TM gives La5As4S (I4/mmm, no. 139) a D(E) averaged from about 0.2 eV below to about 0.2 eV above E_F of 0.240 states/eV per atom.
r2SCAN gives Co4PtAl5 (P4/mmm, no. 123) a D(E) averaged from about 0.2 eV below to about 0.2 eV above E_F of 0.297 states/eV per atom, a Hill-averaged shear modulus G_H of 121.4 GPa, a Hill Young's modulus E_H of 303.0 GPa, a C11 of 374.3 GPa, a C12 of 87.64 GPa and a C13 of 146.3 GPa.
SCAN+rVV10 gives the (110) surface of Co2AlSi (P4/mmm) (11.4 Å film) a D(E) averaged from about 0.2 eV below to about 0.2 eV above E_F of 0.585 states/eV per atom.
mBEEF gives the (10-10) face of YbCdSn (P-62m, no. 189) (thickness t = 19.4 Å) (remark: doubtful) a D(E) averaged from about 0.2 eV below to about 0.2 eV above E_F of 0.289 states/eV per atom.
mBEEF predicts that the (001) face of La2GaTe (Cmcm, no. 63) (thickness t = 4.4 Å) has a D(E) averaged from about 0.2 eV below to about 0.2 eV above E_F of 0.605 states/eV per atom.
HSE06 predicts that the (010) face of Fe5PtPdNi3 (Amm2, no. 38) (thickness t = 7.2 Å) has a D(E) averaged from about 0.2 eV below to about 0.2 eV above E_F of 0.296 states/eV per atom, a spin polarization around the Fermi energy of -26.82 % and a largest atomic spin magnetic moment of 3.410 μB.
HSE06 gives LaAuN (P4/nmm) a D(E) averaged from about 0.2 eV below to about 0.2 eV above E_F of 0.212 states/eV per atom.
r2SCAN+SOC predicts that the (110) face of Sc5SnBi4 (I4/m, no. 87) (thickness t = 6.6 Å) has a D(E) averaged from about 0.2 eV below to about 0.2 eV above E_F of 0.584 states/eV per atom.
HSE06 gives the (010) face of YIrSi (Pnma, no. 62) (thickness t = 4.2 Å) a D(E) averaged from about 0.2 eV below to about 0.2 eV above E_F of 0.488 states/eV per atom.
r2SCAN predicts that Co3Pd3Ni (R3m, no. 160) has a D(E) averaged from about 0.2 eV below to about 0.2 eV above E_F of 0.825 states/eV per atom, a spin polarization around the Fermi energy of -66.14 % and a largest atomic spin magnetic moment of 2.104 μB.
r2SCAN gives the (10-10) face of La3IrPd2Sn3 (P-62m, no. 189) (thickness t = 19.6 Å) a D(E) averaged from about 0.2 eV below to about 0.2 eV above E_F of 0.398 states/eV per atom.
HSE03+SOC gives TaNiAl2 (P4/mmm, no. 123) a D(E) averaged from about 0.2 eV below to about 0.2 eV above E_F of 0.337 states/eV per atom and a mean Fermi velocity ⟨v_F⟩ of 5.385 10⁵ m/s.
PBEsol gives the (001) face of MoCoNi2 (Cmcm, no. 63) (thickness t = 8.3 Å) a D(E) averaged from about 0.2 eV below to about 0.2 eV above E_F of 0.857 states/eV per atom.
BEEF-vdW gives the (110) face of Ni2Cu (C2/c, no. 15) (thickness t = 10.7 Å) a D(E) averaged from about 0.2 eV below to about 0.2 eV above E_F of 1.510 states/eV per atom, a spin polarization around the Fermi energy of -72.61 % and a largest atomic spin magnetic moment of 0.597 μB.
HSE06 predicts that a thin (110)-oriented layer of Sc2FePt (thickness of about 11 Å, with substitution of the outermost Fe by Cu) (remark: doubtful) has a D(E) averaged from about 0.2 eV below to about 0.2 eV above E_F of 0.297 states/eV per atom.
HSE06 gives the (0001) face of Ba3Sr3Ca (P6_3/m, no. 176) (thickness t = 3.4 Å) a D(E) averaged from about 0.2 eV below to about 0.2 eV above E_F of 1.832 states/eV per atom.
PBEsol predicts that the (010) face of ScHf2NiCu2Al3 (Amm2, no. 38) (thickness t = 5.6 Å) has a D(E) averaged from about 0.2 eV below to about 0.2 eV above E_F of 1.024 states/eV per atom.
r2SCAN+SOC predicts that the (110) face of Ag7Cu3 (P4mm, no. 99) (thickness t = 6.0 Å) (remark: doubtful) has a D(E) averaged from about 0.2 eV below to about 0.2 eV above E_F of 0.286 states/eV per atom.
HSE06 gives YRhNiB2C (I-4m2, no. 119) a D(E) averaged from about 0.2 eV below to about 0.2 eV above E_F of 0.168 states/eV per atom.
N12 predicts that the (001) face of Nb2Cu (P4/nmm, no. 129) (thickness t = 9.0 Å) has a D(E) averaged from about 0.2 eV below to about 0.2 eV above E_F of 1.110 states/eV per atom.
optPBE-vdW gives the (11-20) face of FeCo3Ni3 (R3m, no. 160) (thickness t = 4.9 Å) a D(E) averaged from about 0.2 eV below to about 0.2 eV above E_F of 1.295 states/eV per atom, a spin polarization around the Fermi energy of -74.29 % and a largest atomic spin magnetic moment of 2.875 μB.
HSE12s+SOC predicts that a thin (001)-oriented layer of thorium monocarbide (approximately 8 Å thick) has a D(E) averaged from about 0.2 eV below to about 0.2 eV above E_F of 0.211 states/eV per atom.
HSE06 predicts that the (100) face of HfNb2CN2 (I4mm, no. 107) (thickness t = 9.4 Å) has a D(E) averaged from about 0.2 eV below to about 0.2 eV above E_F of 0.242 states/eV per atom.
WC gives the (11-20) face of Co4NiCu2 (R3m, no. 160) (thickness t = 3.7 Å) a D(E) averaged from about 0.2 eV below to about 0.2 eV above E_F of 1.286 states/eV per atom and a largest atomic spin magnetic moment of 1.958 μB.